GGA-PBEsol run on MnCo4Ru (Amm2) (remark: doubtful) finished: net magnetization = 0.16 μB/atom
r²SCAN run on Mn2SbVO6 (P21/c) (remark: not the ground state) finished: net magnetization = 1.20 μB/atom
HSEsol run on β-diuranium trinitride, (0001) surface plane, 11.3 Å film finished: net magnetization = 0.60 μB/atom
GGA-PBEsol run on Ce2InPd2 (P4/mbm) (remark: doubtful) finished: net magnetization = 0.11 μB/atom